Simulation summary

Ba8PtAu2In (P2/m)
functional: r2SCAN
V<sub>zz</sub> at the In nucleus: 8.08 ×10²¹ V/m²
η<sub>Q</sub>(In): 0.66
magnitude of the In quadrupole coupling constant: 151 MHz

Sc<sub>4</sub>AuC<sub>2</sub>P (#187)
functional: r2SCAN
V<sub>zz</sub> at the Au nucleus: 27.2 ×10²¹ V/m²
η<sub>Q</sub>(Au): 0.00
magnitude of the Au quadrupole coupling constant: 359 MHz
highest-frequency Au NQR line: 180 MHz

Ca<sub>4</sub>IrSb (#15)
functional: r2SCAN
V<sub>zz</sub> at the Ir nucleus: -30.7 ×10²¹ V/m²
η<sub>Q</sub>(Ir): 0.41
magnitude of the Ir quadrupole coupling constant: 606 MHz
highest-frequency Ir NQR line: 312 MHz
V<sub>zz</sub> at the Sb nucleus: 8.98 ×10²¹ V/m²
η<sub>Q</sub>(Sb): 0.01

Ca2IrCu3Ge4 (P-4m2)
functional: r2SCAN
V<sub>zz</sub> at the Ir nucleus: -7.70 ×10²¹ V/m²
η<sub>Q</sub>(Ir): 0.00

LaPtZn (#187)
functional: r2SCAN
V<sub>zz</sub> at the Pt nucleus: 28.6 ×10²¹ V/m²
η<sub>Q</sub>(Pt): 0.00

Y<sub>5</sub>Pd<sub>2</sub>Ag (#140)
functional: r2SCAN
V<sub>zz</sub> at the Pd nucleus: -5.18 ×10²¹ V/m²
η<sub>Q</sub>(Pd): 0.20
magnitude of the Pd quadrupole coupling constant: 82.7 MHz
highest-frequency Pd NQR line: 24.6 MHz
V<sub>zz</sub> at the Ag nucleus: 1.53 ×10²¹ V/m²
η<sub>Q</sub>(Ag): 0.00

CaCePt<sub>4</sub> (#216)
functional: r2SCAN
V<sub>zz</sub> at the Pt nucleus: -24.4 ×10²¹ V/m²
η<sub>Q</sub>(Pt): 0.01

Li<sub>2</sub>Sc<sub>2</sub>PdPtAl<sub>2</sub> (#115)
functional: r2SCAN
V<sub>zz</sub> at the Pt nucleus: 3.47 ×10²¹ V/m²
η<sub>Q</sub>(Pt): 0.00

Y<sub>2</sub>NiPt<sub>2</sub> (#71)
functional: r2SCAN
V<sub>zz</sub> at the Pt nucleus: 37.5 ×10²¹ V/m²
η<sub>Q</sub>(Pt): 0.41

Hg2SnF8 (C2/m)
functional: r2SCAN
V<sub>zz</sub> at the Hg nucleus: -15.6 ×10²¹ V/m²
η<sub>Q</sub>(Hg): 0.94
magnitude of the Hg quadrupole coupling constant: 146 MHz
highest-frequency Hg NQR line: 83.2 MHz

Sc<sub>4</sub>Pt<sub>2</sub>AgGa (#166)
functional: r2SCAN
V<sub>zz</sub> at the Pt nucleus: -0.51 ×10²¹ V/m²
η<sub>Q</sub>(Pt): 0.00

Pd<sub>2</sub>AgAu<sub>3</sub>In<sub>3</sub> (#189)
functional: r2SCAN
V<sub>zz</sub> at the Ag nucleus: 0.95 ×10²¹ V/m²

TbAu3Al7 (R-3c)
functional: r2SCAN
V<sub>zz</sub> at the Au nucleus: -6.10 ×10²¹ V/m²
η<sub>Q</sub>(Au): 0.86
magnitude of the Au quadrupole coupling constant: 80.6 MHz
highest-frequency Au NQR line: 45.0 MHz

Ba2RhGe (R3m)
functional: r2SCAN+rVV10
V<sub>zz</sub> at the Rh nucleus: 9.89 ×10²¹ V/m²
η<sub>Q</sub>(Rh): 0.11
V<sub>zz</sub> at the Ge nucleus: 7.49 ×10²¹ V/m²
η<sub>Q</sub>(Ge): 0.06
magnitude of the Ge quadrupole coupling constant: 35.5 MHz
highest-frequency Ge NQR line: 5.91 MHz

Sr<sub>2</sub>Pt<sub>3</sub>AuAl<sub>4</sub> (#115)
functional: r2SCAN
V<sub>zz</sub> at the Au nucleus: 18.8 ×10²¹ V/m²
η<sub>Q</sub>(Au): 0.00

Y<sub>6</sub>CoPt<sub>2</sub> (#14)
functional: r2SCAN
V<sub>zz</sub> at the Pt nucleus: -19.5 ×10²¹ V/m²
η<sub>Q</sub>(Pt): 0.84

Ni<sub>2</sub>IrZn<sub>4</sub> (#139)
functional: r2SCAN
V<sub>zz</sub> at the Ir nucleus: 11.0 ×10²¹ V/m²
η<sub>Q</sub>(Ir): 0.00

Sr<sub>3</sub>Au<sub>2</sub>In<sub>4</sub> (#12)
functional: r2SCAN
V<sub>zz</sub> at the Au nucleus: 38.3 ×10²¹ V/m²
η<sub>Q</sub>(Au): 0.09
magnitude of the Au quadrupole coupling constant: 507 MHz
highest-frequency Au NQR line: 254 MHz

Ba<sub>3</sub>Pd<sub>2</sub>Au<sub>2</sub>Ge<sub>4</sub> (#71)
functional: r2SCAN
V<sub>zz</sub> at the Au nucleus: 40.3 ×10²¹ V/m²
η<sub>Q</sub>(Au): 0.19

Zr<sub>2</sub>PtIn (#123)
functional: r2SCAN
V<sub>zz</sub> at the Pt nucleus: -17.4 ×10²¹ V/m²
η<sub>Q</sub>(Pt): 0.00

YRuIrP2 (I-4m2)
functional: r2SCAN
V<sub>zz</sub> at the Ir nucleus: 1.09 ×10²¹ V/m²
η<sub>Q</sub>(Ir): 0.00
magnitude of the Ir quadrupole coupling constant: 21.5 MHz
highest-frequency Ir NQR line: 10.7 MHz

IrPd7Pt4 (P-3m1)
functional: r2SCAN
V<sub>zz</sub> at the Ir nucleus: 5.50 ×10²¹ V/m²
η<sub>Q</sub>(Ir): 0.00
magnitude of the Ir quadrupole coupling constant: 109 MHz
highest-frequency Ir NQR line: 54.3 MHz

Y<sub>3</sub>RhIrPtZn<sub>3</sub> (#174)
functional: r2SCAN
V<sub>zz</sub> at the Ir nucleus: 26.9 ×10²¹ V/m²
η<sub>Q</sub>(Ir): 0.00

Pd2Au2Zn7 (C2/m)
functional: r2SCAN
V<sub>zz</sub> at the Au nucleus: 13.9 ×10²¹ V/m²
η<sub>Q</sub>(Au): 0.78

Hg<sub>4</sub>PaI<sub>5</sub> (#87)
functional: r2SCAN+rVV10
V<sub>zz</sub> at the Hg nucleus: -6.44 ×10²¹ V/m²
η<sub>Q</sub>(Hg): 0.44
magnitude of the Hg quadrupole coupling constant: 60.3 MHz
highest-frequency Hg NQR line: 31.1 MHz

BaScOsO<sub>6</sub> (#149)
functional: r2SCAN
V<sub>zz</sub> at the Os nucleus: -31.4 ×10²¹ V/m²
η<sub>Q</sub>(Os): 0.00
magnitude of the Os quadrupole coupling constant: 652 MHz
highest-frequency Os NQR line: 326 MHz

RhPtZn<sub>3</sub>Sn<sub>2</sub> (#194)
functional: r2SCAN
V<sub>zz</sub> at the Pt nucleus: -12.2 ×10²¹ V/m²
η<sub>Q</sub>(Pt): 0.00

YAgNpS<sub>4</sub> (#74)
functional: r2SCAN+rVV10
V<sub>zz</sub> at the Ag nucleus: -1.04 ×10²¹ V/m²
η<sub>Q</sub>(Ag): 0.53
V<sub>zz</sub> at the Y nucleus: 1.53 ×10²¹ V/m²
η<sub>Q</sub>(Y): 0.71

Ti<sub>5</sub>Ir<sub>4</sub>Pt (#123)
functional: r2SCAN
V<sub>zz</sub> at the Pt nucleus: -3.95 ×10²¹ V/m²
η<sub>Q</sub>(Pt): 0.00

LaScAu<sub>2</sub> (#123)
functional: r2SCAN
V<sub>zz</sub> at the Au nucleus: -18.8 ×10²¹ V/m²
η<sub>Q</sub>(Au): 0.00
magnitude of the Au quadrupole coupling constant: 249 MHz
highest-frequency Au NQR line: 124 MHz

ScAuAl<sub>2</sub> (#123)
functional: r2SCAN
V<sub>zz</sub> at the Au nucleus: 4.75 ×10²¹ V/m²
η<sub>Q</sub>(Au): 0.00

BaLaAuTe<sub>3</sub> (#62)
functional: r2SCAN+rVV10
V<sub>zz</sub> at the Au nucleus: 43.2 ×10²¹ V/m²
η<sub>Q</sub>(Au): 0.12
magnitude of the Au quadrupole coupling constant: 572 MHz
highest-frequency Au NQR line: 287 MHz